Relaxed structures from a DFT study of a Si dangling bond (backed by two O and one Si) near the interface of SiO2 on Si(111)

They can include metastable forms and reference structures, such as a clean host or a free molecule. Learned potentials proposed many of the starting structures, and made any amorphous part.

A reaction's end (H7O85Si182, charge +1), relaxed in HSE06:
274
Lattice="11.5491 0 0 0 13.3358 0 -0.2515 0.7446 30.4363" pbc="T T T"
Si 9.542 3.62 0.56
Si 7.608 0.208 0.658
Si 11.441 0.285 0.705
Si 1.955 3.455 0.749
Si 0.026 6.902 0.737
Si 3.75 6.931 0.736
Si 1.847 10.281 0.732
Si 5.603 10.333 0.7
Si 9.585 10.259 0.682
Si 3.776 0.394 0.792
Si 5.673 3.601 0.832
Si 7.615 6.855 0.854
Si 7.645 2.466 1.404
Si 11.457 2.51 1.446
Si 7.587 9.169 1.358
Si 1.848 12.523 1.447
Si 1.892 5.72 1.486
Si 9.607 5.804 1.484
Si 11.49 9.138 1.495
Si 3.746 9.153 1.52
Si 5.67 12.525 1.507
Si 9.539 12.474 1.476
Si 5.656 5.82 1.582
Si 3.818 2.503 1.76
Si 7.643 2.476 3.789
Si 11.468 2.498 3.82
Si 1.869 5.779 3.848
Si 9.583 5.805 3.838
Si 11.473 9.145 3.843
Si 7.613 9.162 3.755
Si 1.844 12.503 3.816
Si 9.544 12.484 3.829
Si 5.68 5.826 3.911
Si 3.769 9.155 3.863
Si 5.687 12.502 3.859
Si 3.788 2.491 4.048
Si 9.552 1.372 4.609
Si 7.636 4.702 4.595
Si 11.485 4.7 4.646
Si 1.846 8.019 4.609
Si 9.53 8.044 4.592
Si 5.706 8.063 4.626
Si 3.757 11.387 4.63
Si 7.616 11.368 4.6
Si 11.472 11.377 4.607
Si 1.819 1.368 4.66
Si 5.74 1.37 4.672
Si 3.774 4.724 4.725
Si 1.828 1.365 7.014
Si 5.725 1.367 7.014
Si 9.549 1.373 6.969
Si 3.777 4.719 7.05
Si 7.636 4.712 6.954
Si 11.482 4.708 6.992
Si 1.851 8.033 6.961
Si 9.54 8.045 6.962
Si 5.705 8.061 6.979
Si 3.765 11.383 6.988
Si 7.626 11.367 6.961
Si 11.468 11.377 6.963
Si 9.548 3.598 7.745
Si 1.833 10.255 7.744
Si 7.639 0.245 7.767
Si 3.774 0.269 7.78
Si 11.451 0.251 7.783
Si 1.844 3.593 7.785
Si 5.722 3.6 7.758
Si 3.778 6.949 7.771
Si 7.617 6.934 7.757
Si 11.473 6.938 7.751
Si 5.697 10.279 7.764
Si 9.548 10.265 7.759
Si 11.447 0.249 10.139
Si 3.776 0.269 10.145
Si 1.85 3.598 10.13
Si 5.732 3.601 10.101
Si 9.548 3.606 10.092
Si -0.063 6.943 10.109
Si 3.78 6.941 10.115
Si 7.612 6.945 10.119
Si 1.827 10.248 10.096
Si 5.699 10.278 10.119
Si 9.551 10.272 10.124
Si 7.63 13.582 10.116
Si 3.8 2.519 10.879
Si 7.645 2.468 10.879
Si 11.456 2.487 10.877
Si 1.861 5.822 10.902
Si 5.689 5.811 10.902
Si 9.551 5.84 10.852
Si 11.457 9.148 10.936
Si 3.763 9.164 10.87
Si 7.625 9.172 10.906
Si 1.835 12.464 10.875
Si 5.704 12.491 10.927
Si 9.523 12.482 10.957
Si -0.093 2.48 13.22
Si 3.827 2.544 13.224
Si 7.663 2.464 13.225
Si 9.55 5.861 13.191
Si 3.76 9.164 13.207
Si 1.827 12.446 13.218
Si 1.885 5.836 13.265
Si 5.686 5.806 13.262
Si -0.106 9.142 13.311
Si 7.628 9.181 13.265
Si 5.705 12.491 13.291
Si 9.498 12.488 13.33
Si 1.891 1.381 13.814
Si -0.076 4.723 13.935
Si 7.659 4.697 13.92
Si 5.688 8.052 13.944
Si 5.72 1.405 14.017
Si 1.861 8.051 14.042
Si 3.765 11.366 14.019
Si 9.566 1.387 14.115
Si 9.498 8.032 14.116
Si 11.425 11.378 14.063
Si 3.769 4.726 14.17
Si 7.583 11.362 14.186
Si 1.935 1.254 16.091
Si 7.696 4.675 16.234
Si 11.234 4.914 16.243
Si 5.683 8.045 16.26
Si 5.725 1.416 16.358
Si 1.877 8.052 16.392
Si 3.744 11.326 16.363
Si 11.366 11.355 16.419
Si 9.611 1.401 16.508
Si 9.424 7.995 16.509
Si 3.864 4.772 16.616
Si 7.534 11.346 16.606
H 1.029 4.312 16.825
Si 3.828 13.557 17.029
Si 1.764 10.284 17.101
Si 0.063 13.603 17.079
Si 2.153 3.248 17.245
Si 5.842 3.634 17.166
Si 7.432 6.795 17.164
Si -0.084 7.036 17.181
Si 7.607 13.649 17.186
Si 9.569 3.658 17.265
Si 3.842 7.08 17.328
Si 5.557 10.153 17.284
Si 9.468 10.194 17.32
H 3.738 13.628 18.506
O 0.573 13.764 18.643
O 6.907 6.463 18.711
O 1.652 10.309 18.727
O 7.426 0.54 18.804
O 1.673 2.908 18.766
O 6.162 3.872 18.77
O 9.753 3.921 18.881
O 4.13 7.46 18.921
O 5.245 9.854 18.892
O 9.538 9.957 18.958
Si 0.161 6.839 19.507
Si 1.239 1.556 19.589
Si 6.568 5.173 19.663
H 1.209 5.845 19.826
Si 4.543 8.742 19.872
O 10.259 6.283 20.044
O 0.617 8.291 20.106
O 7.979 11.685 20.084
Si 9.534 4.831 20.224
Si 1.62 9.576 20.158
Si 8.034 13.289 20.167
O 2.55 0.985 20.319
O 9.549 13.799 20.334
Si 8.899 10.392 20.382
O 7.943 4.911 20.461
O 3.146 9.212 20.53
O 0.139 1.897 20.703
O 5.317 5.368 20.677
O 5.538 8.501 21.14
O 7.985 9.253 21.056
O 1.11 10.661 21.222
Si 10.639 0.899 21.436
O 10.053 10.736 21.431
O 7.217 13.808 21.419
O 10.161 4.167 21.528
O 4.78 1.367 21.558
Si 3.187 1.409 21.74
O -0.151 12.91 21.944
Si -0.12 11.298 22.032
O 2.712 2.908 22.134
Si 6.717 9.164 22.063
Si 5.191 5.509 22.291
Si 6.049 0.875 22.415
O 10.012 1.791 22.633
O 1.383 6.813 22.588
O 6.308 10.624 22.62
O 6.637 6.097 22.678
O 3.938 6.439 22.754
Si 10.439 3.347 22.88
O 2.678 13.735 22.897
H 0.615 7.234 22.976
O 5.123 4.101 23.076
O 0.431 3.404 23.249
O 5.603 12.978 23.32
O 6.611 2.015 23.387
O 7.117 8.399 23.449
Si 1.995 3.364 23.523
Si 2.55 6.331 23.607
O 0.012 10.837 23.555
Si 6.046 11.56 23.908
O 2.454 4.791 24.044
Si 7.032 6.889 24.016
O 9.697 4.02 24.124
Si 5.997 3.278 24.155
Si 2.28 0.692 24.449
O 8.432 6.327 24.629
O 2.358 2.286 24.666
O 0.758 13.596 24.698
O 7.228 4.068 24.802
O 4.819 11.05 24.814
O 7.34 11.736 24.875
H 9.865 13.095 24.892
O 2.362 7.125 25.012
Si 0.723 10.577 24.972
O 2.3 10.884 24.955
Si 8.649 4.765 25.071
O 5.807 6.62 25.06
O 0.593 9.013 25.292
O 5.03 2.853 25.371
O 3.312 13.242 25.405
Si 3.547 11.653 25.607
Si 11.113 13.055 25.651
Si 1.472 7.925 26.097
O 0.008 11.538 26.052
Si 7.538 11.971 26.469
O 9.099 4.649 26.616
Si 5.738 6.267 26.646
Si 5.089 3.253 26.937
O 8.941 11.302 26.918
O 7.51 13.537 26.851
O 5.8 4.706 27.036
O 0.343 7.129 26.967
O 10.964 13.956 26.968
O 7.044 7.024 27.171
O 2.478 8.578 27.184
O 3.759 11.42 27.193
O 4.368 6.795 27.277
O 6.361 11.247 27.271
O 3.635 3.321 27.605
O 5.914 2.126 27.731
O 8.479 2.414 27.799
O 10.931 3.145 27.804
O 10.632 9.37 27.798
O 1.568 1.778 27.931
Si 9.421 3.705 27.894
Si 7.301 1.352 27.964
Si 3.762 8.074 28.029
O 4.894 9.216 28.045
Si 5.02 10.82 28.016
Si -0.028 1.658 28.054
O 9.472 7.049 28.1
Si 10.909 7.785 28.081
Si 9.315 10.269 28.1
Si 7.977 7.626 28.304
O 8.075 9.235 28.257
Si 2.689 2.638 28.708
O 9.223 4.42 29.338
O 7.319 0.746 29.458
O 11.097 1.087 29.502
O 0.008 7.617 29.543
O 3.374 7.679 29.533
O 9.477 11.091 29.476
O 5.078 11.344 29.531
O 3.508 1.58 29.632
O 1.987 3.814 29.594
O 7.288 7.225 29.69
H 1.608 10.989 29.677
H 5.262 4.361 29.789
